When cubic Ta4C3P (space group Pm-3m) is calculated with DFT (LDA), the average DOS within approximately ±0.4 eV of the Fermi level is 0.381 states/eV per atom.